r²SCAN run on CuB4O7 (Cmcm), Ge substituting for B (site 2 of 2), 1 in 16 finished: substitution energy = 3.99 eV
rev-vdW-DF2 run on ZnSb2 (P21/c), (100) slab, slab thickness = 9.8 Å finished: electron affinity = 3.93 eV